DFT results

We ran r2SCAN+rVV10 on the reaction H* + H* → H2(g) (recombinative desorption) at the two atoms of one dimer (Si-H and Si-H) on otherwise clean Si0.5Ge0.5(001)-(2×1) coherently strained to Si (−2.0% strain) (slab model with a 2.36 nm² lateral cell) (remark: one random arrangement of the alloy) and found that its transition-state interatomic distance of the H–H bond made in the reaction is 1.00 Å, its TS bond length of the shorter of the two Si–H bonds that are cleaved is 1.66 Å, its R(Si-H) in the transition-state geometry, longer of the two bonds broken is 2.02 Å and its lower bound on ν_imag at the transition state is 942 cm^-1.

We ran r2SCAN+rVV10 on the reaction O-H* + Ge2H6 → O-GeH2(GeH3)* + H2 on dried a-SiO2 with strained, exposed Si sites and 1.4 free OH/nm² (1.45 nm² of surface per supercell) (remark: one patch of a glass that a learned potential made; the slab has a lower form) and found that its H-H separation at the saddle point (bond formed in the reaction) is 0.88 Å, its Ge–O separation at the saddle point for the bond that forms is 2.21 Å, its d_TS(O–H) of the bond cleaved in the reaction is 1.41 Å, its d_TS(Ge–H) of the bond cleaved in the reaction is 1.86 Å and its lower bound on ν_imag of the transition state is 955 cm^-1.

We ran r2SCAN+rVV10 on the reaction SiH2* → Si* + H2(g) (elimination from an adsorbed fragment; the group's H leaves with one of its own H atoms) bridging neighbouring atoms of two dimers in one row (Ge and Ge) on (001)-(2×1) surface of Ge, clean away from the reaction site (slab model with a 2.56 nm² lateral cell) and found that its transition-state interatomic distance of the H–H bond made in the reaction is 1.06 Å, its TS bond length of the shorter of the two Si–H bonds that are cleaved is 1.59 Å, its R(Si-H) in the transition-state geometry, longer of the two bonds broken is 1.65 Å and its lower bound on ν_imag at the transition state is 971 cm^-1.

When the reaction H* + H* → H2(g) (recombinative desorption) at neighbouring atoms of two dimers in one row (Si-H and Si-H) on hydrogen-passivated silicon (001) 2×1 surface with one buried P atom just under the reaction site (slab model with a 2.36 nm² lateral cell) is calculated with r2SCAN+rVV10, the transition-state interatomic distance of the H–H bond made in the reaction is 1.01 Å, the TS bond length of the shorter of the two Si–H bonds that are cleaved is 1.80 Å, the R(Si-H) in the transition-state geometry, longer of the two bonds broken is 1.81 Å and the lower bound on ν_imag at the transition state is 911 cm^-1.

We ran r2SCAN+rVV10 on the reaction H* + H* → H2(g) (recombinative desorption) at neighbouring atoms of two dimers in one row (Si-H and C-H) on (001)-(2×1) surface of Si, clean away from the reaction site (slab model with a 2.36 nm² lateral cell) and found that its transition-state interatomic distance of the H–H bond made in the reaction is 0.97 Å, its d(Si–H) at the TS (bond cleaved) is 1.95 Å, its d(C–H) at the TS (bond cleaved) is 1.62 Å and its lower bound on ν_imag at the transition state is 1209 cm^-1.

When the reaction BH2* + H* → BH* + H2(g) (elimination from an adsorbed fragment; the group's H leaves with the other site's H) at the two atoms of one dimer (Si-BH2 and Si-H) on otherwise H-covered Si(001)-2×1 (2.36 nm² cell) is calculated with r2SCAN+rVV10, the transition-state interatomic distance of the H–H bond made in the reaction is 0.85 Å, the d(B–H) at the TS (bond cleaved) is 1.79 Å, the d(Si–H) at the TS (bond cleaved) is 2.13 Å and the lower bound on ν_imag at the transition state is 475 cm^-1.

We ran r2SCAN+rVV10 on the reaction H* + H* → H2(g) (recombinative desorption) at the two atoms of one dimer (Si-H and Si-H) on Si(001)-2×1 surface with a single subsurface As atom beneath the reactive site, otherwise clean (slab model with a 2.36 nm² lateral cell) and found that its transition-state interatomic distance of the H–H bond made in the reaction is 0.97 Å, its TS bond length of the shorter of the two Si–H bonds that are cleaved is 1.68 Å, its R(Si-H) in the transition-state geometry, longer of the two bonds broken is 2.09 Å and its lower bound on ν_imag at the transition state is 889 cm^-1.